(001) Pd₅Pt₂ surface in C2/m, No. 12, 6.1 Å film
functional: r2SCAN
mean distance to the nearest neighbour: 2.683 Å
distance between the film's outermost nuclei: 4.987 Å
shortest distance between two atoms: 2.663 Å

BeTlBr3 in C2/m, (001) surface, 21.7 Å film
functional: HSE06
mean distance to the nearest neighbour: 2.383 Å
distance between the film's outermost nuclei: 20.11 Å
shortest distance between two atoms: 2.129 Å

(001) CuSbTi surface in I4/mmm, No. 139, 13.4 Å film
functional: r2SCAN
mean distance to the nearest neighbour: 2.726 Å
distance between the film's outermost nuclei: 11.04 Å
shortest distance between two atoms: 2.704 Å

(100) BrCl₃Cs₂Sn surface in I4mm, No. 107, 8.2 Å film
functional: HSE06
mean distance to the nearest neighbour: 3.012 Å
distance between the film's outermost nuclei: 5.657 Å
shortest distance between two atoms: 2.697 Å

Cs4PtO4 in I4/m, (100) surface, 8.5 Å film
functional: r2SCAN
mean distance to the nearest neighbour: 2.335 Å
distance between the film's outermost nuclei: 7.987 Å
shortest distance between two atoms: 1.924 Å

AlB2-type ZrB2 in P6/mmm, (10-11) surface, 8.6 Å film
functional: r2SCAN
mean distance to the nearest neighbour: 2.015 Å
distance between the film's outermost nuclei: 6.952 Å
shortest distance between two atoms: 1.776 Å

LaIrAl in P-62m, (10-10) surface, 18.3 Å film
functional: r2SCAN
mean distance to the nearest neighbour: 2.753 Å
distance between the film's outermost nuclei: 17.38 Å
shortest distance between two atoms: 2.545 Å

VHfTaO6 in P42nm, (100) surface, 7.1 Å film
functional: HSE06
mean distance to the nearest neighbour: 1.919 Å
distance between the film's outermost nuclei: 6.767 Å
shortest distance between two atoms: 1.824 Å

(100) FePt₂W surface in I4/mmm, No. 139, 5.7 Å film
functional: PBEsol
mean distance to the nearest neighbour: 2.632 Å
distance between the film's outermost nuclei: 3.745 Å
shortest distance between two atoms: 2.610 Å

(112̄0) AsIn₄N₃ surface in P3m1, No. 156, 7.3 Å film
functional: r2SCAN
mean distance to the nearest neighbour: 2.164 Å
distance between the film's outermost nuclei: 7.211 Å
shortest distance between two atoms: 2.053 Å

(110) AsNZr₂ surface in P4/mmm, No. 123, 7.6 Å film
functional: r2SCAN
mean distance to the nearest neighbour: 2.350 Å
distance between the film's outermost nuclei: 6.203 Å
shortest distance between two atoms: 2.122 Å

(110) FeMn₄Ni₄Pt surface in P4mm, No. 99, 4.1 Å film
functional: PBEsol
mean distance to the nearest neighbour: 2.402 Å
distance between the film's outermost nuclei: 2.454 Å
shortest distance between two atoms: 2.370 Å

ordered AgBr₀.₅Cl₁.₅ in Pm, No. 6, atomically thin sheet, 1 layer
functional: r2SCAN+D3(BJ)
mean distance to the nearest neighbour: 2.480 Å
height between the outermost atoms: 3.117 Å
lattice constant a: 3.557 Å
lattice constant b: 7.242 Å

(100) AsCsK₂O₄ surface in I4̄2m, No. 121, 15.9 Å film
functional: HSE06
mean distance to the nearest neighbour: 2.091 Å
distance between the film's outermost nuclei: 14.27 Å
shortest distance between two atoms: 1.680 Å

AuCu5Sn6 in R-3, (11-20) surface, 7.2 Å film
functional: r2SCAN
mean distance to the nearest neighbour: 2.554 Å
distance between the film's outermost nuclei: 5.627 Å
shortest distance between two atoms: 2.464 Å

TiTaNi2Si2 in Amm2, (010) surface, 7.9 Å film
functional: r2SCAN
mean distance to the nearest neighbour: 2.411 Å
distance between the film's outermost nuclei: 6.190 Å
shortest distance between two atoms: 2.294 Å